Calculated properties

PoSe3 in Im-3m by r2SCAN → density of states within about 0.2 eV of the Fermi level 0.562 states/eV per atom, mean Fermi velocity 13.08 10⁵ m/s
Rh7Sn3 in C2/m, +3% axial strain along [010] at fixed cross-section by WC → density of states within about 0.2 eV of the Fermi level 0.771 states/eV per atom
Cd2SeTe in Amm2 by r2SCAN+rVV10 → density of states within about 0.2 eV of the Fermi level 0.174 states/eV per atom, mean Fermi velocity 4.352 10⁵ m/s
Ir3Al in I4/mcm by MS-PBEl → density of states within about 0.2 eV of the Fermi level 0.734 states/eV per atom